otherwise clean Si0.25Ge0.75(001)-2×1, strained to the lattice of Si (−3.0%), reaction Cl* + H* → HCl(g) (recombinative desorption) at the two atoms of one dimer (Si-Cl and Si-H), 2.36 nm² cell
functional: r2SCAN+rVV10
remark: one random arrangement of the alloy; the saddle may be that of another motion
zero-point correction to the activation barrier: -0.05 eV

(2×1) Si(100) with H on every dimer atom, one each, etch step (*Ge)(*Si)(*SiH)SiF + HF(g) + H2O(g) → (*Si)(*SiH)SiF2 + *GeH + H2O(g) (HF breaking the Si-Ge back bond, with H2O as the proton's relay; Ge in place of one of the site's Si neighbours), periodic surface cell, 1.18 nm² in area
functional: r2SCAN+rVV10
remark: the saddle covers only a later part of the step
zero-point correction to the activation barrier (from the adsorbed state): -0.11 eV
zero-point correction to the transition-state energy (relative to the separated reactants): 0.07 eV

otherwise H-covered Si(001)-2×1, with one Sb atom in the nearest like top site that isn't bonded to the site, reaction Cl* + H* → HCl(g) (recombinative desorption) at neighbouring atoms of two dimers in one row (Si-Cl and Si-H), no H on Sb, 2.36 nm² cell
functional: r2SCAN+rVV10
zero-point correction to the activation barrier: -0.08 eV
zero-point correction to the reaction energy (to the separated products): -0.08 eV

β-Si3N4(0001) with 6.0 × 10¹⁴ OH/cm² and 6.0 × 10¹⁴ NH/cm², etch step (*N)2(*NH)SiF + HF(g) + HF(g) → (*N)2SiF2···*NH2 + HF(g) (HF adding across the Si-N back bond (to *NH), with a second HF as the proton's relay), simulation box with 1.50 nm² in-plane area
functional: r2SCAN+rVV10
remark: the surface is metastable, as it has a lower form
zero-point correction to the activation barrier (from the adsorbed state): 0.04 eV
zero-point correction to the transition-state energy (relative to the separated reactants): 0.19 eV
zero-point correction to the co-adsorption energy of both molecules before reaction: 0.14 eV
zero-point correction to the reaction energy (from the separated reactants to the separated products): 0.15 eV